Simulation summary

## MgZnSeS (space group R3m), (11-20) surface
DFT (r2SCAN) results
ionisation energy: 6.16 eV

## In5SnSb3Te(1 3 0) surface (space group C2221)
r2SCAN+rVV10 results
surface energy: 0.56 J/m2

## Ti2VC2 (space group R-3m), (0001) surface
DFT (r2SCAN) results
work function Φ: 4.59 eV

## InSiSe3 (space group R-3)
HSE06 with spin-orbit coupling results
minimum direct gap minus fundamental gap from HSE06 with spin-orbit coupling: 0.25 eV
spin–orbit lowering of the HSE06 gap E_g: 0.01 eV

## Zn3BeSe4 (space group I-42m)
DFT (r2SCAN) results
volume: 21.2 Å³ per atom

## RbAgZrS3 (space group Cmcm)
DFT (r2SCAN) results
formation energy from the elements: -1.35 eV per atom

## Bi2Se2S (space group Pnma)
the study of doping limits (r2SCAN+rVV10, against HSE06's band edges) results
n-type Fermi-level limit below E_C: -0.02 eV
p-type Fermi-level pinning energy above the valence-band maximum: 0.24 eV
higher of the two doping limits, each measured into the gap from its band edge: 0.24 eV

## LuAcO3 (space group Pnma)
hybrid DFT (HSE06) results
calculated VBM–CBM gap: 5.77 eV

## Fe3Co4Ge2 (space group P-3m1)
DFT (r2SCAN) results
D_calc: 8.77 g/cm^3
decomposition energy (negative if stable): 5 meV/atom
E_coh: 4.71 eV per atom
total density of states (TDOS) at E_F: 0.22 per eV per atom

## Cd3V2O8(0 0 1) surface (space group P21)
DFT (r2SCAN) results
surface energy: 0.76 J/m2

## Ba7PbGa32O56 (space group C2)
DFT (r2SCAN) results
formation energy from the elements: -2.25 eV per atom

## DyCr4Al8 (space group I4/mmm)
r2SCAN+rVV10 results
D_calc: 4.66 g/cm^3
decomposition energy (negative if stable): -1 meV/atom
total density of states (TDOS) at E_F: 0.28 per eV per atom

## Mo4Cr5 (space group I4/mmm)
DFT (r2SCAN) results
bulk modulus B: 163 GPa

## Y5Al3 (space group P63/mcm)
DFT (r2SCAN) results
elongation of the Wulff shape: 1
ECS flatness: 1.144
surface area fraction of the dominant form on the equilibrium crystal shape: 22 %
area-weighted mean surface energy from the Wulff construction: 1.08 J/m2
formation energy of a 5 nm nanoparticle: -0.106 eV per atom
equilibrium morphology sphericity: 0.98

## AgPb2 (space group I4/mcm), ISPIN = 1
DFT (r2SCAN) results
volume: 26.1 Å³ per atom

## ErAgSn (space group P63mc)
r2SCAN+rVV10 results
bulk modulus B: 85 GPa

## RbInO (space group C2/m)
r2SCAN+rVV10 results
volume: 24.4 Å³ per atom

## NiPdSi2 (space group P21/m)
DFT (r2SCAN) results
r2SCAN square-wire resistivity ρ (w = 8 nm, T = 300 K): 23.1 uOhm cm

## Bi3SbS6 (space group P21/m)
DFT (r2SCAN) results
electronic dielectric permittivity ε_el (r2SCAN meta-GGA): 11.75

## Ta2WOs (space group Fm-3m)
DFT (r2SCAN) results
D_calc: 18.73 g/cm^3
decomposition energy (negative if stable): -39 meV/atom
E_coh: 8.35 eV per atom
total density of states (TDOS) at E_F: 0.23 per eV per atom

## L12 Mn3Ge(1 1 1) surface
DFT (r2SCAN) results
surface energy: 1.33 J/m2

## double perovskite Ba2YBiO6
hybrid DFT (HSE06) results
minimum direct CB1–CB2 splitting near the CBM (HSE06, up to 5 eV): 2.34 eV

## Mg6Pt(1 1 0) surface (space group Cmcm)
DFT (r2SCAN) results
surface energy: 0.85 J/m2

## Na2Zn2O3(1 0 2) surface (space group P43212)
DFT (r2SCAN) results
surface energy: 0.90 J/m2

## Sr8Y3Cu8RhNb4O32 (space group P1)
r2SCAN+U results
largest local moment: 1.20 μB
saturation magnetization: 0.03 T
energy by which FM order is favored over the best competing order: -141 meV per magnetic atom

## monoclinic V2O3(1 0 0) surface
r2SCAN+U results
ionisation energy: 4.29 eV

## MgZn4O5 (space group P3m1)
DFT (r2SCAN) results
remark: or more
highest hole effective mass in any crystal direction: 50 m_e

## W3GaAl3Ge2(1 1 0) surface (space group C2)
DFT (r2SCAN) results
surface energy: 1.96 J/m2

## LiLaSb (space group P63/mmc)
r2SCAN+rVV10 results
calculated VBM–CBM gap: 0.00 eV

## Ti3SnO8 (space group Immm), Fe on Sn's site
the study of a defect (r2SCAN, against HSE06's band edges) results
defect formation energy for a midgap Fermi level, minimized over the allowed atomic chemical potentials: 0.30 eV
E_form (lowest-energy defect site, midgap E_F, growth conditions favouring the defect): 0.30 eV

## Ca4RhZn3 (space group Pmm2)
DFT (r2SCAN) results
shear elastic modulus: 18 GPa
Young's modulus E: 48 GPa

## BaICl (space group P4/nmm)
r2SCAN+rVV10 results
formation energy from the elements: -2.61 eV per atom